First-principles data

zinc-blende GaAs in No. 216, substitutional Zn impurity at the Ga site (ZnGa), in its lowest form at each charge / DD-r²SCAN / relaxation volume for q = -1, EF at the VBM -0.9 Å^3 / relaxation volume of the defect with charge -1, electron chemical potential at the CBM -19.1 Å^3 / sensitivity of the defect formation energy to biaxial tensile strain in the (001) plane, charge state -1, electron chemical potential at the VBM 5 meV/% / dE_f/dε (uniaxial stress ∥ [110], tensile ε > 0, q = -1, EF = E_VBM) 2 meV/%